formula	case	functional	remark	ε_vert(0→-1) − E_VBM(Si0.75Ge0.25) [eV]	Franck-Condon shift in the final state of the 0 → -1 charge transition [eV]	ε_vert(-1→0) − E_VBM(Si0.75Ge0.25) [eV]	Franck-Condon shift in the final state of the -1 → 0 charge transition [eV]	total mass-weighted displacement, 0/-1 [amu^½ Å]
Cu on Si's site near the interface of pseudomorphic Si0.75Ge0.25 on Si(001)	2.0 Å into the Si from interface 1, at a site bonded to 4 Si	HSE06 hybrid DFT	one site in one model	0.38	0.15	0.09	0.14	2.4